When SrInAlSe4 (#125) is calculated with r2SCAN+rVV10, the total magnetic moment per atom is 0.0 μB per atom.
We ran r2SCAN on HfTa11Si24 (#5) and found that its total magnetic moment per atom is 0.0 μB per atom.